DFT results

[rev-vdW-DF2] cadmium(II) telluride (CdTe): formation energy = -0.39 eV per atom; vs expt.: formation enthalpy = -100 kJ/mol (β)
[r²SCAN+rVV10] LaGeS3 (space group P2_1/c): formation energy = -1.47 eV per atom
[r²SCAN+rVV10] ZrW2O8 (space group P213): formation energy = -2.65 eV per atom
[DFT (r2SCAN)] Fe6AlGe (space group R-3m): formation energy = -0.08 eV per atom
[DFT (r2SCAN)] MgPd8Sb2 (space group Immm): formation energy = -0.47 eV per atom
[DFT (r2SCAN)] TbMgGa3 (space group Cmcm): formation energy = -0.54 eV per atom
[DFT (r2SCAN)] Rb2MgCl4 (space group I4/mmm): formation energy = -2.25 eV per atom
[r²SCAN+rVV10] MgCdZn2Se4 (space group I-4): formation energy = -0.95 eV per atom
[HSEsol] PbMg24Zn7Te32 (space group P-43m): formation energy = -0.88 eV per atom
[DFT (r2SCAN)] Zn8Be7PtS16 (space group P1): formation energy = -0.95 eV per atom
[DFT (r2SCAN)] Sr4Ge2O (space group P2_1/m): formation energy = -1.20 eV per atom
[r²SCAN+rVV10] ZnHf(BO3)2 (space group R-3): formation energy = -2.80 eV per atom
[DFT (r2SCAN)] ZnRu2O6 (space group P321): formation energy = -1.15 eV per atom
[DFT (r2SCAN)] Pd2B (space group P-3m1): formation energy = -0.18 eV per atom
[DFT (r2SCAN)] Sc6AsS3 (space group P2_1/m): formation energy = -1.57 eV per atom
[r²SCANh] RaMg7Zn24O32 (space group P1): formation energy = -1.94 eV per atom
[DFT (PBEsol)] Y2ZrN3 (space group P-3m1): formation energy = -1.90 eV per atom
[DFT (r2SCAN)] Cu2Se3 (space group Fdd2): formation energy = -0.06 eV per atom
[DFT (r2SCAN)] YbVO3 (space group Pnma): formation energy = -3.15 eV per atom
[DFT (r2SCAN)] Y2AgS (space group Cmcm): formation energy = -1.29 eV per atom
[DFT (r2SCAN)] Ba3Sb2O6 (space group P-1): formation energy = -2.40 eV per atom
[DFT (r2SCAN)] Sc2Pd (space group Fd-3m): formation energy = -0.66 eV per atom
[hybrid DFT (HSE06)] GdNiO2 (space group C2/m): formation energy = -2.47 eV per atom
[DFT (r2SCAN)] LiMg2Ag2 (space group I4/mmm): formation energy = -0.15 eV per atom
[r²SCAN+rVV10] ZrTeS (space group P3m1): formation energy = -1.42 eV per atom
[DFT (r2SCAN)] DyCu2Ga2 (space group P4/nmm): formation energy = -0.49 eV per atom
[r²SCAN+rVV10] ZrFeSi (space group Pnma): formation energy = -0.72 eV per atom
[r²SCAN+rVV10] MnGe2I6 (space group P-31m): formation energy = -0.48 eV per atom
[DFT (r2SCAN)] Ba2Lu2O5 (space group Pbam): formation energy = -3.38 eV per atom
[r²SCANh] Zn12WMo11O48 (space group C2): formation energy = -1.98 eV per atom
[DFT (PBEsol)] CaGe (space group Cmcm): formation energy = -0.71 eV per atom
[DFT (r2SCAN)] Ba2PbO3 (space group P-1): formation energy = -2.27 eV per atom